First-principles data

Ba2PtGaO2 (P4/nmm); r²SCAN; energy of formation -2.1 eV per atom